1. trigonal Mg2SiO4 (P-3m1), (0001)-plane biaxial strain: +0.5%: DFT-HSE06 theoretical smallest direct gap 6.632 eV [measured: unstrained Mg2SiO4 (forsterite, Pnma): optical gap 7.5 eV (single crystal, onset of absorption, possibly excitonic, band gap may be higher, optical transmission)]
2. monoclinic HgN2 (C2/m): DFT-HSE06 theoretical smallest direct gap 1.159 eV